{"compound": "NaLaCd2O4", "space_group": "I4/mmm", "method": "r2SCAN + SOC", "r²SCAN bandgap including SOC [eV]": 0.87}
{"compound": "rubidium potassium mercury chloride RbKHgCl4", "space_group": "P21/m", "method": "r2SCAN + SOC", "r²SCAN bandgap including SOC [eV]": 3.25}
{"compound": "strontium tin telluride SrSnTe2", "space_group": "R-3m", "method": "r2SCAN + SOC", "r²SCAN bandgap including SOC [eV]": 1.28}
{"compound": "rubidium sodium aluminum antimonide Rb2NaAlSb2", "space_group": "Ibam", "method": "r2SCAN + SOC", "r²SCAN bandgap including SOC [eV]": 1.40}